First-principles data

Compound & Space group & System & Method & Surface energy per unit area [J m⁻²] \\
\hline
SnGe3 & P-4m2 & (100) surface & r2SCAN+rVV10 & 1.08 \\